First-principles data

Task: estimate the MACE-MPA-0 (machine-learned potential) result for hexagonal La$_2$CdCuSi$_2$ (P$\bar{6}$m2).
Answer: c$_{44}$ 42.71 GPa, VRH Poisson's ratio 0.245, polycrystalline P-wave velocity 4.449 km/s, polycrystalline transverse sound velocity 2.586 km/s and Θ$_D$ (elastic) 298.6 K

Q: What does LDA (VWN) give for tetragonal BaMgO$_2$ (P4/mmm) (remark: doubtful: it includes the strain energy of another functional's geometry)?
A: The energy of mixing ΔE$_{mix}$ (reference states: MgO and BaO, both in space group Fm$\bar{3}$m) is 635.9 meV/atom.

Task: estimate the PBEsol+U result for Pb2ScNbO6 (P4/mmm) (remark: doubtful).
Answer: directionally averaged hole effective mass (harmonic mean) 0.454 m0

Q: What does DFT-PBEsol give for trigonal TiWVC$_3$ (P3m1)?
A: The electronic density of states near the Fermi level (within about 0.2 eV) is 0.465 states/eV per atom, the modulus of rigidity (Hill average) is 212.2 GPa, the VRH Young's modulus is 523.0 GPa, the c$_{11}$ is 604.4 GPa, the c$_{12}$ is 165.3 GPa and the c$_{13}$ is 209.4 GPa.

Task: estimate the HISS result for orthorhombic ordered Hf$_{1.5}$Zr$_{0.5}$N (Amm2).
Answer: electronic density of states near the Fermi level (within about 0.2 eV) 0.337 states/eV per atom

Q: What does DFT-PBEsol give for trigonal YInGa$_2$N$_4$ (P3m1) (remark: without LO-TO splitting)?
A: The maximum zone-center phonon frequency (no LO-TO splitting) is 660 1/cm.

Q: What does r²SCAN+D3(BJ) give for monoclinic sulfur (C2/m)?
A: The calculated minimum direct band gap is 1.384 eV.

Q: What does PET-OMAD-S (machine-learned potential) give for Ti2GaSb3 (P-4m2)?
A: The bulk elastic modulus is 97 GPa.

Task: estimate the DFT-HSE06 result for monoclinic Ag$_2$CdSnS$_3$Se (Cm).
Answer: calculated bandgap energy 1.2 eV

Q: What does MEAM (force field) give for D022 VPt$_3$ (+2% biaxial strain in the (100) plane) (remark: without LO-TO splitting)?
A: The maximum zone-center phonon frequency (no LO-TO splitting) is 339 1/cm.

Task: estimate the PET-OMat-S (machine-learned potential) result for tetragonal Hf$_2$RhNiCu$_2$Al$_2$ (P$\bar{4}$m2).
Answer: bulk elastic modulus 150 GPa

Task: estimate the DFT-PBEsol result for cubic LiHfPtGa (F$\bar{4}$3m).
Answer: lowest zone-centre optic mode frequency (negative when imaginary) 156.6 1/cm, ε$_∞$ (isotropic average) 16.57, mean κ$_{lat}$ (T = 300 K) 12.10 W m⁻¹ K⁻¹, mean phonon thermal conductivity κ$_{ph}$ at 300 K, excluding phonon-isotope scattering 12.36 W m⁻¹ K⁻¹, directionally averaged long-wavelength refractive index 4.070 and optical birefringence (extraordinary minus ordinary) 0.000

Q: What does AM05 give for Sr2K2NiO2Se2 (I4/mmm)?
A: The calculated bandgap energy is 0.0 eV.

Q: What does r²SCAN+rVV10 give for rhombohedral ordered GeSe$_{0.5}$Te$_{0.5}$ (R3m) (+2% biaxial strain in the (0001) plane)?
A: The calculated minimum direct band gap is 1.167 eV.

Task: estimate the DFT-r2SCAN result for triclinic CdHg$_3$H$_4$Br$_4$ (P1).
Answer: m$_e$* 0.55 m0

Q: What does DFT-r2SCAN give for Rh2CdPb3 (Fmmm)?
A: The D$_{calc}$ is 11.12 g cm⁻³, the mean distance to the closest neighbouring atom is 2.831 Å, the lattice constant a is 6.384 Å, the unit-cell parameter b is 9.309 Å, the length of lattice vector c is 9.444 Å and the mean distance d$_{avg}$ of the 10 nearest atoms from the Pb site is 3.101 Å.

Q: What does SevenNet-l3i5 (machine-learned potential) give for orthorhombic MgMn$_2$NAs (Cmcm)?
A: The modulus of rigidity (Hill average) is 38.05 GPa, the VRH Young's modulus is 102.0 GPa, the VRH Poisson's ratio is 0.341, the polycrystalline P-wave velocity is 5.285 km/s, the polycrystalline transverse sound velocity is 2.596 km/s and the Θ$_D$ (elastic) is 367.9 K.

Q: What does optB88-vdW give for tetragonal Li$_3$Zn (I4/mmm)?
A: The lowest zone-centre optic mode frequency (negative when imaginary) is 173.9 1/cm.

Q: What does DFT-PBEsol give for half-Heusler TaCoSn (F-43m)?
A: The directionally averaged hole effective mass (harmonic mean) is 1.218 m0, the modulus of rigidity (Hill average) is 92.72 GPa, the VRH Young's modulus is 237.8 GPa, the c$_{11}$ is 332.8 GPa and the c$_{12}$ is 106.5 GPa.

Task: estimate the DFT-PBEsol result for tetragonal BaSrZr$_2$O$_6$ (I$\bar{4}$2m).
Answer: ε$_∞$ (isotropic average) 4.817, directionally averaged long-wavelength refractive index 2.195 and optical birefringence (extraordinary minus ordinary) 0.028

Q: What does MACE-MPA-0 (machine-learned potential) give for rhombohedral Ge$_7$S$_5$SeTe (R3m) (remark: without LO-TO splitting)?
A: The maximum zone-center phonon frequency (no LO-TO splitting) is 262 1/cm.

Task: estimate the MACE-MPA-0 (machine-learned potential) result for tetragonal Y$_3$NiAg$_2$ (P4/mmm).
Answer: formation energy per atom -0.3 eV atom⁻¹

Task: estimate the HSE03+SOC result for orthorhombic HfCu (Pmma) (on the lattice of HfPd).
Answer: electronic density of states near the Fermi level (within about 0.2 eV) 1.052 states/eV per atom and ⟨v$_F$⟩ 2.483 10⁵ m/s

Q: What does r²SCAN+SOC give for In4PBiSb2 (Amm2)?
A: The formation energy per atom is -0.2 eV atom⁻¹.